First-principles data

## β-Si3N4(0001) with 6.0 NH2 and 6.0 NH per nm², Hf atom (in C4H12HfN2; bonded to 2 N, and to 3 N of the surface) of the adsorbed product of the step N-H* + N-Hf(NMe2)3* → (N)2Hf(NMe2)2* + HNMe2 (earlier: Hf(NMe2)4 binds at N-H and loses NMe2 as HNMe2), coverage 0.67 per nm²
r²SCAN+rVV10 results
remark: the product may have lower forms
d_min(Hf–N): 2.04 Å
longest Hf–N bond: 2.05 Å
shortest Hf–N_surf bond distance: 2.10 Å
length of the longest bond from hafnium to surface nitrogen: 2.49 Å
height relative to the topmost heavy atom of the surface before adsorption: 1.1 Å